Formula; Symmetry; Case; Method; Remark; Result
Mg2Si; P4/nmm; (100) surface, 4.1 Å film; r²SCAN+rVV10; doubtful: it includes the strain energy of another functional's geometry; surface energy 0.8 J/m2
Ti5WRu4; P4/mmm; neutral tungsten vacancy (V_{W}), 40-atom simulation cell; DFT (r2SCAN); -; "mean outward shift of the defect site's first shell of neighbours -0.021 Å; largest shift of a host atom 0.043 Å"
PdNi4Cu4; I4/mmm; -; r²SCAN+rVV10; -; calculated band gap 0.0 eV
Ga2AlNP2; I-4m2; (100) surface, 5.5 Å film; DFT-PBEsol; -; electron affinity 4.9 eV
CsBr3 (caesium tribromide); Pnma; (010)-oriented surface, 16.4 Å thick film; DFT (r2SCAN); -; "mean distance to the nearest neighbour 2.816 Å; distance between the film's outermost nuclei 13.37 Å; shortest distance between two atoms 2.502 Å"
(001) Mg2Y6C surface; C2/m; 22.7 Å thick film; DFT-PBEsol; -; "mean distance to the nearest neighbour 2.592 Å; distance between the film's outermost nuclei 20.28 Å; shortest distance between two atoms 2.379 Å"
SrAu2AlSn; P4/nmm; -; MACE-MPA-0 (machine-learned potential); -; volume 24 Å³/atom
Y2GeAs; -; thin (010)-oriented layer, around 11 Å in thickness, indices relative to the ordered structure's axes, outermost Y exchanged for Lu; HLE17; -; calculated band gap 0.0 eV
Sr3Ta2O8; R-3m; neutral strontium vacancy (V_{Sr}) (4-fold site), 52-atom simulation cell; r²SCAN+rVV10; -; net spin moment of the cell 2 μB
Zn5CdSnO8; Immm; -; DFT (r2SCAN); -; energy of formation -1.5 eV/atom
LaScGa2; P4/mmm; -; OFR2; -; density of states within about 0.4 eV of the Fermi level 0.628 states/eV per atom
Co11PbSi4; Pm-3m; -; DFT (LDA); -; net moment 0.6 μB/atom
NaO (disodium peroxide); Cmce; (110)-oriented surface, 8.6 Å thick film; r²SCAN+D3(BJ)-ATM; -; surface energy 0.8 J/m2
TiS2 (titanium disulphide); P63mc; ultrathin sheet, thickness of 3 layers; DFT (LDA); -; density of states within about 0.2 eV of the Fermi level 0.207 states/eV per atom
stillwellite-type lead borophosphate; -; neutral lithium interstitial defect (Li_{i}), 24-atom simulation cell; r²SCAN+rVV10; -; "net spin moment of the cell 1 μB; largest spin moment on one atom 0.112 μB"
La4Sb3Bi; I4/mmm; Te substituting for Sb (site 2 of 2), 1 in 12; DFT-PBEsol; -; density of states within about 0.4 eV of the Fermi level 0.204 states/eV per atom